Computed values

formula, system, theory, remark, energy change on moving the solute from a substitutional site in bulk Ru to its most stable site on either fracture surface [eV]
V-doped (10-12)[1-210] symmetric tilt GB in hcp Ru, area per solute atom of 0.69 nm², r²SCAN, not checked against measurements, -0.49